{"compound": "CaMg2Co9", "space_group": "R-3m", "method": "r2SCAN", "density of states within about 0.4 eV of the Fermi level [states/eV per atom]": 0.796, "spin polarisation near the Fermi level [%]": -64.64, "largest spin moment on one atom [μB]": 1.923}
{"compound": "PdRhSe3", "space_group": "R-3", "system": "niobium dopant on a rhodium site, 1 out of 6", "method": "optB88-vdW", "density of states within about 0.4 eV of the Fermi level [states/eV per atom]": 0.576}